Within DFT-HSE06, the (010) Cu$_{2}$HgSiTeS$_{3}$ surface (Cm) (terminated by CuS over HgSiTeS, from the bulk band edges) is found to have an IP of 6.0 eV.

Within DFT-HSE06, hydrogen diffusing interstitially in SrTiO$_{3}$ (tetragonal, q=+1) (remark: this method missed its lab check) is found to have a migration energy barrier for 3D percolation of 0.35 eV.